Computed values

At the r2SCAN+rVV10 level, initially bare rutile GeO2(110), after adsorbing 5.6 HF per nm² (1.07 nm² cell) (remark: from a provisional projection; sensitive to the slab's thickness) shows a mean ICOHP per H-O bond, added H with 1 O neighbors of -9.01 eV and a mean H-O bond order (ICOBI) for added H bonded to 1 O of 0.72. At the r2SCAN+rVV10 level, a rearranged form of fluorinated α-Al2O3(1-102), with terminal F and bridging F, after adsorbing 3.3 HF per nm² (1.22 nm^2 surface supercell) (remark: a rebuilt layer, which a real surface needn't reach; from a provisional projection) shows a mean ICOHP per H-O bond, added H with 1 O neighbors of -9.21 eV and a mean H-O bond order (ICOBI) for added H bonded to 1 O of 0.73.